DFT results

With harmonic transition-state theory on RPBE//rev-vdW-DF2, we obtain for the reaction of adsorbed HCl with adsorbed O to give adsorbed OH and adsorbed Cl on the Si-terminated (112) surface of tetragonal WSi₂ (remark: the surface itself rearranges; a lower minimum lies just before the saddle) a log10 of the forward rate coefficient in s⁻¹ per surface site at 200 °C, for unit coverages of the reactants of 10.6, a log10 of the forward rate coefficient in s⁻¹ per surface site at 300 °C, for unit coverages of the reactants of 10.7 and a log10 of the forward rate coefficient in s⁻¹ per surface site at 400 °C, for unit coverages of the reactants of 10.8. Calculations on scission of surface-bound RhCl(CO) into surface-bound RhCl and CO on the Al/Rh termination of RhAl(110) with harmonic transition-state theory on rev-vdW-DF2 (remark: this method missed its lab check on barriers) yield a log10(k_1/s⁻¹), forward step, T = 200 °C of 3.8, a log10(k_1/s⁻¹), forward step, T = 300 °C of 5.4, a log10(k_1/s⁻¹), forward step, T = 400 °C of 6.5 and a log₁₀(k_−1/s⁻¹), reverse step, per site with θ = 1 for each reacting adsorbate, T = 300 °C of 9.9. Calculations on the surface reaction CHCHCCH_ads → CHCCHC_ads + H_ads on single-crystal Ru(101̄5) with harmonic transition-state theory on optB88-vdW//rev-vdW-DF2 (remark: the same calculation in rev-vdW-DF2 missed its lab check on barriers) yield a log10(k_1/s⁻¹), forward step, T = 200 °C of 10.3, a log10(k_1/s⁻¹), forward step, T = 300 °C of 10.8, a log10(k_1/s⁻¹), forward step, T = 400 °C of 11.2 and a log₁₀(k_−1/s⁻¹), reverse step, per site with θ = 1 for each reacting adsorbate, T = 300 °C of 8.4. Calculations on the reaction CH3CN* → CH2CN* + H* on Ni/Si-terminated NiSi(111) with harmonic transition-state theory on r2SCAN+rVV10//rev-vdW-DF2 (remark: the same calculation in rev-vdW-DF2 missed its lab check on barriers) yield a log10(k_1/s⁻¹), forward step, T = 200 °C of 2.9, a log10(k_1/s⁻¹), forward step, T = 300 °C of 4.7, a log10(k_1/s⁻¹), forward step, T = 400 °C of 5.9, a log₁₀(k_−1/s⁻¹), reverse step, per site with θ = 1 for each reacting adsorbate, T = 300 °C of 2.0 and a log10 of the reaction probability per incident gas molecule at 300 °C of 0.0. Calculations on the surface reaction CH₃C(CH)CH₂(a) → CH₃C(CH)CH(a) + H(a) on the N termination of ε-TaN(101̄1) with harmonic transition-state theory on RPBE//rev-vdW-DF2 yield a log10(k_1/s⁻¹), forward step, T = 200 °C of 8.7, a log10(k_1/s⁻¹), forward step, T = 300 °C of 9.5, a log10(k_1/s⁻¹), forward step, T = 400 °C of 10.1 and a log₁₀(k_−1/s⁻¹), reverse step, per site with θ = 1 for each reacting adsorbate, T = 300 °C of 2.4. Calculations on the reaction Ti(CH3CH(CH2)CH3)CpCl2* → Ti(CH3C(CH2)CH3)CpCl2* + H* on Al-terminated γ-TiAl(110) with harmonic transition-state theory on r2SCAN+rVV10//rev-vdW-DF2 (remark: the same calculation in rev-vdW-DF2 missed its lab check on barriers; the energy of spin polarization is rev-vdW-DF2's; the barrier may be too low, as DFT didn't follow the whole path; the barrier may be far too high, as the path may not begin at the reactant's lowest pose; the slab's lower magnetic state isn't used) yield a log10(k_1/s⁻¹), forward step, T = 200 °C of 2.5, a log10(k_1/s⁻¹), forward step, T = 300 °C of 4.3, a log10(k_1/s⁻¹), forward step, T = 400 °C of 5.6 and a log₁₀(k_−1/s⁻¹), reverse step, per site with θ = 1 for each reacting adsorbate, T = 300 °C of 5.4. With harmonic transition-state theory on optB88-vdW//rev-vdW-DF2, we obtain for the reaction ScI* → Sc* + I* on Al/Sc-terminated Al3Sc(111) precovered with 13.8 Al per nm² (simulation cell of 1.16 nm² in the surface plane) (remark: the same calculation in rev-vdW-DF2 missed its lab check on clean surfaces' barriers; the saddle has no imaginary mode on a rigid slab) a log10(k_1/s⁻¹), forward step, T = 200 °C of 0.2, a log10(k_1/s⁻¹), forward step, T = 300 °C of 2.3, a log10(k_1/s⁻¹), forward step, T = 400 °C of 3.8 and a log₁₀(k_−1/s⁻¹), reverse step, per site with θ = 1 for each reacting adsorbate, T = 300 °C of 11.9. Calculations on *MoH(CO)₃ → *Mo(CO)₃ + *H over Mo(110) with harmonic transition-state theory on optB88-vdW//rev-vdW-DF2 (remark: the same calculation in rev-vdW-DF2 missed its lab check on barriers) yield a log10(k_1/s⁻¹), forward step, T = 200 °C of 10.3, a log10(k_1/s⁻¹), forward step, T = 300 °C of 10.8, a log10(k_1/s⁻¹), forward step, T = 400 °C of 11.2 and a log₁₀(k_−1/s⁻¹), reverse step, per site with θ = 1 for each reacting adsorbate, T = 300 °C of 6.6. With harmonic transition-state theory on RPBE//rev-vdW-DF2, we obtain for the reaction CoO(Cp)* → Co(Cp)* + O* on Co(0001) (remark: the barrier may be too low, as DFT didn't follow the whole path; the barrier may be far too high, as the path may not begin at the reactant's lowest pose) a log10(k_1/s⁻¹), forward step, T = 200 °C of -1.8, a log10(k_1/s⁻¹), forward step, T = 300 °C of 0.7, a log10(k_1/s⁻¹), forward step, T = 400 °C of 2.4 and a log₁₀(k_−1/s⁻¹), reverse step, per site with θ = 1 for each reacting adsorbate, T = 300 °C of -0.2. Calculations on SiH₄(ads) → SiH₃(ads) + H(ads) on MoSi₂(112) (tetragonal, Si termination, F precoverage 14.5 nm⁻²) (simulation cell of 1.24 nm² in the surface plane) with harmonic transition-state theory on optB88-vdW//rev-vdW-DF2 (remark: the same calculation in rev-vdW-DF2 missed its lab check on clean surfaces' barriers; the surface itself rearranges; the layer has a lower arrangement that the search missed; the barrier may be too high, as the path starts above the reactants' lowest state; the saddle has no imaginary mode on a rigid slab; the layer rearranges into a higher form than its reference, and a lower one may exist; may include a further rebuilding of the surface) yield a log10(k_1/s⁻¹), forward step, T = 200 °C of -3.7, a log10(k_1/s⁻¹), forward step, T = 300 °C of -1.2 and a log10(k_1/s⁻¹), forward step, T = 400 °C of 0.5. Calculations on the reaction CH2CH(CH2)O* + O* → CH2CH(CH)O* + OH* on Ir(211) with harmonic transition-state theory on rev-vdW-DF2 (remark: this method missed its lab check on barriers) yield a log10 of the forward rate coefficient in s⁻¹ per surface site at 200 °C, for unit coverages of the reactants of -3.0, a log10 of the forward rate coefficient in s⁻¹ per surface site at 300 °C, for unit coverages of the reactants of -0.2, a log10 of the forward rate coefficient in s⁻¹ per surface site at 400 °C, for unit coverages of the reactants of 1.7 and a log₁₀(k_−1/s⁻¹), reverse step, per site with θ = 1 for each reacting adsorbate, T = 300 °C of -1.0. With harmonic transition-state theory on optB88-vdW//rev-vdW-DF2, we obtain for the elementary step *Al(N(CH₃)₂)(Me-amd) → *Al(N(CH₃)₂) + *Me-amd on the Al/Co termination of CoAl(110) (Me-amd: N,N'-dimethylacetamidinate) (remark: the same calculation in rev-vdW-DF2 missed its lab check on barriers) a log10(k_1/s⁻¹), forward step, T = 200 °C of 4.7, a log10(k_1/s⁻¹), forward step, T = 300 °C of 5.9, a log10(k_1/s⁻¹), forward step, T = 400 °C of 6.8 and a log₁₀(k_−1/s⁻¹), reverse step, per site with θ = 1 for each reacting adsorbate, T = 300 °C of 9.2. Calculations on the reaction ring-C6* → chain-C6* on Al/Ir-terminated IrAl(110) (chain-C6: a chain of bare carbon atoms, ring-C6: a ring of bare carbon atoms) with harmonic transition-state theory on optB88-vdW//rev-vdW-DF2 (remark: the same calculation in rev-vdW-DF2 missed its lab check on barriers) yield a log10(k_1/s⁻¹), forward step, T = 200 °C of 7.2, a log10(k_1/s⁻¹), forward step, T = 300 °C of 8.3, a log10(k_1/s⁻¹), forward step, T = 400 °C of 9.1 and a log10 k_r (s⁻¹) for the reverse reaction at 300 °C of -1.2. Calculations on the reaction NH3* + I* → NH2* + HI* on Si-terminated MnP-type RhSi(011) (axes b < a < c) with harmonic transition-state theory on r2SCAN+rVV10//rev-vdW-DF2 (remark: the same calculation in rev-vdW-DF2 missed its lab check on barriers) yield a log10 of the forward rate coefficient in s⁻¹ per surface site at 200 °C, for unit coverages of the reactants of -0.5, a log10 of the forward rate coefficient in s⁻¹ per surface site at 300 °C, for unit coverages of the reactants of 2.0, a log10 of the forward rate coefficient in s⁻¹ per surface site at 400 °C, for unit coverages of the reactants of 3.8 and a log₁₀(k_−1/s⁻¹), reverse step, per site with θ = 1 for each reacting adsorbate, T = 300 °C of 11.4. Calculations on the reaction Co(iPr-dad)* → Co* + iPr-dad* on Si-terminated CoSi2(111) (iPr-dad: 1,4-diisopropyl-1,4-diazabutadiene) with harmonic transition-state theory on rev-vdW-DF2 (remark: this method missed its lab check on barriers; the saddle has no imaginary mode on a rigid slab; the surface itself rearranges; a much lower path may exist; DFT didn't follow the whole path) yield a log10(k_1/s⁻¹), forward step, T = 200 °C of -1.6, a log10(k_1/s⁻¹), forward step, T = 300 °C of 0.9, a log10(k_1/s⁻¹), forward step, T = 400 °C of 2.6 and a log₁₀(k_−1/s⁻¹), reverse step, per site with θ = 1 for each reacting adsorbate, T = 300 °C of 2.0. Calculations on CHCCH(ads) → CHC(ads) + CH(ads) on TaSi₂(101̄2) with Si termination with harmonic transition-state theory on rev-vdW-DF2 (remark: this method missed its lab check on barriers; the surface itself rearranges) yield a log10(k_1/s⁻¹), forward step, T = 200 °C of 1.1, a log10(k_1/s⁻¹), forward step, T = 300 °C of 3.2, a log10(k_1/s⁻¹), forward step, T = 400 °C of 4.7 and a log₁₀(k_−1/s⁻¹), reverse step, per site with θ = 1 for each reacting adsorbate, T = 300 °C of 1.3.